compound, space group, case, functional, remark, result
eta-MgZn2, P63/mmc, "Au substituting for Mg, 1 in 12", PBEsol, -, cell length a 5.114 Å; cell parameter along the c axis 8.339 Å; average distance from the impurity site to the 16 nearest atoms 3.008 Å; change in cell volume per atom -0.863 %
cubic Mn₈Ru₄Si₃Ge, "P-43m, No. 215", -, PBEsol, doubtful, formation energy -0.34 eV/atom
orthorhombic Ti₂SnO₆, "C222, No. 21", -, rigid-ion Morse (force field), -, average volume per atom 20.7 Å3/atom
cubic NiCuSi, "F-43m, No. 216", -, PBEsol, -, bulk modulus B 160 GPa